Computed values

GaAlAsSb in P3m1 by MACE-MPA-0 (machine-learned potential) → C44 24.59 GPa
Lu$_{2}$NbVO$_{8}$ in I-4, No. 82 by SevenNet-0 (machine-learned potential) → C44 37.77 GPa, Voigt-Reuss-Hill Poisson ratio ν$_{VRH}$ 0.387, polycrystalline longitudinal sound velocity 5.143 km/s, transverse acoustic velocity v$_{T}$ in polycrystalline form 2.212 km/s, Debye temperature (elastic) 326.1 K
SnPbSi$_{6}$ in R3m, No. 160 by GFN1-xTB (tight binding) → C44 13.66 GPa, Voigt-Reuss-Hill Poisson ratio ν$_{VRH}$ 0.370, polycrystalline longitudinal sound velocity 3.913 km/s, transverse acoustic velocity v$_{T}$ in polycrystalline form 1.775 km/s, Debye temperature (elastic) 204.8 K
CrAuO2 in R-3m, at 10 GPa by DFT-PBEsol → C44 25.95 GPa, Voigt-Reuss-Hill Poisson ratio ν$_{VRH}$ 0.385, polycrystalline longitudinal sound velocity 5.447 km/s, transverse acoustic velocity v$_{T}$ in polycrystalline form 2.358 km/s, Debye temperature (elastic) 354.7 K